DFT results

Within r2SCAN+rVV10, K<sub>3</sub>WOS<sub>3</sub>Cl in Pca2<sub>1</sub>, No. 29 is found to have a ⟨V<sub>Bader</sub>⟩(K) of 20.7 Å³, a ⟨V<sub>Bader</sub>⟩(W) of 14.2 Å³, a ⟨V<sub>Bader</sub>⟩(O) of 16.6 Å³, a ⟨V<sub>Bader</sub>⟩(S) of 35.5 Å³ and a ⟨V<sub>Bader</sub>⟩(Cl) of 36.4 Å³.
Within r2SCAN, Hf2CuAl3 in R-3m is found to have a ⟨V<sub>Bader</sub>⟩(Hf) of 16.8 Å³, a ⟨V<sub>Bader</sub>⟩(Cu) of 19.8 Å³ and a ⟨V<sub>Bader</sub>⟩(Al) of 15.0 Å³.
Sn<sub>4</sub>Sb<sub>2</sub>TeSe in Fmm2, No. 42 was studied in r2SCAN+rVV10, where its ⟨V<sub>Bader</sub>⟩(Sn) equals 25.3 Å³, its ⟨V<sub>Bader</sub>⟩(Sb) equals 32.5 Å³, its ⟨V<sub>Bader</sub>⟩(Te) equals 34.8 Å³ and its ⟨V<sub>Bader</sub>⟩(Se) equals 30.2 Å³.
C<sub>12</sub>H<sub>16</sub>N<sub>6</sub>O<sub>2</sub> in C2/c, No. 15 was studied in r2SCAN+rVV10, where its ⟨V<sub>Bader</sub>⟩(C) equals 7.9 Å³, its ⟨V<sub>Bader</sub>⟩(H) equals 5.7 Å³, its ⟨V<sub>Bader</sub>⟩(O) equals 13.2 Å³ and its ⟨V<sub>Bader</sub>⟩(N) equals 16.5 Å³.
KTe<sub>6</sub> in C2/c, No. 15 was studied in r2SCAN+rVV10, where its ⟨V<sub>Bader</sub>⟩(K) equals 21.7 Å³ and its ⟨V<sub>Bader</sub>⟩(Te) equals 36.8 Å³.
Within r2SCAN, Y<sub>2</sub>AuAl<sub>6</sub>Si<sub>4</sub> in R-3m, No. 166 is found to have a ⟨V<sub>Bader</sub>⟩(Y) of 16.3 Å³, a ⟨V<sub>Bader</sub>⟩(Au) of 38.6 Å³, a ⟨V<sub>Bader</sub>⟩(Al) of 7.9 Å³ and a ⟨V<sub>Bader</sub>⟩(Si) of 34.0 Å³.
AgInCr<sub>2</sub>O<sub>8</sub>·2H<sub>2</sub>O in P-1, No. 2 was studied in r2SCAN, where its ⟨V<sub>Bader</sub>⟩(Ag) equals 18.8 Å³, its ⟨V<sub>Bader</sub>⟩(In) equals 11.3 Å³, its ⟨V<sub>Bader</sub>⟩(Cr) equals 7.1 Å³, its ⟨V<sub>Bader</sub>⟩(O) equals 15.2 Å³ and its ⟨V<sub>Bader</sub>⟩(H) equals 1.6 Å³.
C<sub>11</sub>H<sub>15</sub>BO<sub>3</sub> in P-1, No. 2 was studied in r2SCAN+rVV10, where its ⟨V<sub>Bader</sub>⟩(C) equals 9.9 Å³, its ⟨V<sub>Bader</sub>⟩(H) equals 6.1 Å³, its ⟨V<sub>Bader</sub>⟩(B) equals 2.1 Å³ and its ⟨V<sub>Bader</sub>⟩(O) equals 17.5 Å³.
Within r2SCAN+U+rVV10, RbMnInI<sub>4</sub> in P2<sub>1</sub>/m, No. 11 is found to have a ⟨V<sub>Bader</sub>⟩(Rb) of 29.9 Å³, a ⟨V<sub>Bader</sub>⟩(Mn) of 16.1 Å³, a ⟨V<sub>Bader</sub>⟩(In) of 33.3 Å³ and a ⟨V<sub>Bader</sub>⟩(I) of 52.5 Å³.
Zr6Rh2N in P21/c was studied in r2SCAN, where its ⟨V<sub>Bader</sub>⟩(Zr) equals 17.6 Å³, its ⟨V<sub>Bader</sub>⟩(Rh) equals 27.4 Å³ and its ⟨V<sub>Bader</sub>⟩(N) equals 12.6 Å³.
Within r2SCAN, CsZnP3O9 in R3 is found to have a ⟨V<sub>Bader</sub>⟩(Cs) of 34.7 Å³, a ⟨V<sub>Bader</sub>⟩(Zn) of 8.5 Å³, a ⟨V<sub>Bader</sub>⟩(P) of 3.0 Å³ and a ⟨V<sub>Bader</sub>⟩(O) of 16.6 Å³.
Within r2SCAN, Ce<sub>2</sub>O(AsO<sub>4</sub>)<sub>2</sub> in Cmce, No. 64 is found to have a ⟨V<sub>Bader</sub>⟩(Ce) of 15.7 Å³, a ⟨V<sub>Bader</sub>⟩(As) of 8.1 Å³ and a ⟨V<sub>Bader</sub>⟩(O) of 17.5 Å³.
Within r2SCAN, Sr2MnPt3Sb4 in P-4m2 is found to have a ⟨V<sub>Bader</sub>⟩(Sr) of 19.4 Å³, a ⟨V<sub>Bader</sub>⟩(Mn) of 15.6 Å³, a ⟨V<sub>Bader</sub>⟩(Pt) of 26.7 Å³ and a ⟨V<sub>Bader</sub>⟩(Sb) of 25.5 Å³.
Tc(HF<sub>2</sub>)F<sub>4</sub> in P-1, No. 2 was studied in r2SCAN+rVV10, where its ⟨V<sub>Bader</sub>⟩(Tc) equals 9.3 Å³, its ⟨V<sub>Bader</sub>⟩(H) equals 0.8 Å³ and its ⟨V<sub>Bader</sub>⟩(F) equals 14.0 Å³.
YbGa<sub>2</sub>H<sub>2</sub> in P-3m1, No. 164 was studied in r2SCAN, where its ⟨V<sub>Bader</sub>⟩(Yb) equals 16.2 Å³, its ⟨V<sub>Bader</sub>⟩(Ga) equals 18.6 Å³ and its ⟨V<sub>Bader</sub>⟩(H) equals 7.0 Å³.
Zn<sub>4</sub>Si<sub>2</sub>O<sub>7</sub>(OH)<sub>2</sub> in Cm, No. 8 was studied in r2SCAN, where its ⟨V<sub>Bader</sub>⟩(Zn) equals 11.1 Å³, its ⟨V<sub>Bader</sub>⟩(H) equals 3.0 Å³, its ⟨V<sub>Bader</sub>⟩(Si) equals 2.8 Å³ and its ⟨V<sub>Bader</sub>⟩(O) equals 16.8 Å³.
La<sub>4</sub>PSe<sub>3</sub> in Cmmm, No. 65 was studied in r2SCAN+rVV10, where its ⟨V<sub>Bader</sub>⟩(La) equals 23.2 Å³, its ⟨V<sub>Bader</sub>⟩(P) equals 32.0 Å³ and its ⟨V<sub>Bader</sub>⟩(Se) equals 33.1 Å³.
Within r2SCAN, Sr<sub>3</sub>Ru<sub>4</sub>Ge<sub>4</sub> in I-43m, No. 217 is found to have a ⟨V<sub>Bader</sub>⟩(Sr) of 18.9 Å³, a ⟨V<sub>Bader</sub>⟩(Ru) of 20.5 Å³ and a ⟨V<sub>Bader</sub>⟩(Ge) of 22.5 Å³.
Within r2SCAN, Ni<sub>7</sub>Si<sub>2</sub>Sb in I4/mmm, No. 139 is found to have a ⟨V<sub>Bader</sub>⟩(Ni) of 12.1 Å³, a ⟨V<sub>Bader</sub>⟩(Si) of 10.8 Å³ and a ⟨V<sub>Bader</sub>⟩(Sb) of 16.6 Å³.
Within r2SCAN, ZrIr<sub>2</sub>Zn in Fm-3m, No. 225 is found to have a ⟨V<sub>Bader</sub>⟩(Zr) of 11.4 Å³, a ⟨V<sub>Bader</sub>⟩(Ir) of 20.1 Å³ and a ⟨V<sub>Bader</sub>⟩(Zn) of 10.9 Å³.
Within r2SCAN+U+rVV10, K<sub>2</sub>Ni(CO<sub>3</sub>)<sub>2</sub>·4H<sub>2</sub>O in P2<sub>1</sub>/c, No. 14 is found to have a ⟨V<sub>Bader</sub>⟩(K) of 18.9 Å³, a ⟨V<sub>Bader</sub>⟩(Ni) of 8.9 Å³, a ⟨V<sub>Bader</sub>⟩(H) of 1.6 Å³, a ⟨V<sub>Bader</sub>⟩(C) of 3.4 Å³ and a ⟨V<sub>Bader</sub>⟩(O) of 15.9 Å³.
YRh<sub>2</sub>B in Cmcm, No. 63 was studied in r2SCAN, where its ⟨V<sub>Bader</sub>⟩(Y) equals 14.1 Å³, its ⟨V<sub>Bader</sub>⟩(Rh) equals 19.3 Å³ and its ⟨V<sub>Bader</sub>⟩(B) equals 8.1 Å³.
Within r2SCAN, Ca<sub>2</sub>Ir<sub>4</sub>GaP<sub>3</sub> in P-4m2, No. 115 is found to have a ⟨V<sub>Bader</sub>⟩(Ca) of 12.2 Å³, a ⟨V<sub>Bader</sub>⟩(Ir) of 20.4 Å³, a ⟨V<sub>Bader</sub>⟩(Ga) of 12.2 Å³ and a ⟨V<sub>Bader</sub>⟩(P) of 15.1 Å³.
Tl<sub>2</sub>ZnNiF<sub>6</sub> in P4/mmm, No. 123 was studied in r2SCAN+U, where its ⟨V<sub>Bader</sub>⟩(Tl) equals 23.6 Å³, its ⟨V<sub>Bader</sub>⟩(Zn) equals 8.6 Å³, its ⟨V<sub>Bader</sub>⟩(Ni) equals 8.8 Å³ and its ⟨V<sub>Bader</sub>⟩(F) equals 12.3 Å³.
Fr3Sr2F7 in I4/mmm was studied in r2SCAN, where its ⟨V<sub>Bader</sub>⟩(Fr) equals 40.9 Å³, its ⟨V<sub>Bader</sub>⟩(Sr) equals 16.4 Å³ and its ⟨V<sub>Bader</sub>⟩(F) equals 17.9 Å³.
CaSn<sub>4</sub> in Imma, No. 74 was studied in r2SCAN, where its ⟨V<sub>Bader</sub>⟩(Ca) equals 15.2 Å³ and its ⟨V<sub>Bader</sub>⟩(Sn) equals 30.5 Å³.
La<sub>3</sub>Co<sub>4</sub>P<sub>4</sub> in Immm, No. 71 was studied in r2SCAN, where its ⟨V<sub>Bader</sub>⟩(La) equals 19.9 Å³, its ⟨V<sub>Bader</sub>⟩(Co) equals 13.4 Å³ and its ⟨V<sub>Bader</sub>⟩(P) equals 18.7 Å³.
SrHfF<sub>6</sub> in Cmme, No. 67 was studied in r2SCAN, where its ⟨V<sub>Bader</sub>⟩(Sr) equals 16.6 Å³, its ⟨V<sub>Bader</sub>⟩(Hf) equals 9.2 Å³ and its ⟨V<sub>Bader</sub>⟩(F) equals 13.8 Å³.
Within r2SCAN, V3GeN in Cmcm is found to have a ⟨V<sub>Bader</sub>⟩(V) of 10.1 Å³, a ⟨V<sub>Bader</sub>⟩(Ge) of 18.6 Å³ and a ⟨V<sub>Bader</sub>⟩(N) of 9.6 Å³.
Within r2SCAN, V2Ni9Ge in P4/mmm is found to have a ⟨V<sub>Bader</sub>⟩(V) of 9.1 Å³, a ⟨V<sub>Bader</sub>⟩(Ni) of 11.2 Å³ and a ⟨V<sub>Bader</sub>⟩(Ge) of 12.7 Å³.
Within r2SCAN, Mg<sub>2</sub>PdAu<sub>4</sub>Zn in P4/mmm, No. 123 is found to have a ⟨V<sub>Bader</sub>⟩(Mg) of 5.5 Å³, a ⟨V<sub>Bader</sub>⟩(Pd) of 18.1 Å³, a ⟨V<sub>Bader</sub>⟩(Au) of 22.6 Å³ and a ⟨V<sub>Bader</sub>⟩(Zn) of 12.6 Å³.
TaFeRhZn in F-43m, No. 216 was studied in r2SCAN, where its ⟨V<sub>Bader</sub>⟩(Ta) equals 13.6 Å³, its ⟨V<sub>Bader</sub>⟩(Fe) equals 12.8 Å³, its ⟨V<sub>Bader</sub>⟩(Rh) equals 17.7 Å³ and its ⟨V<sub>Bader</sub>⟩(Zn) equals 11.7 Å³.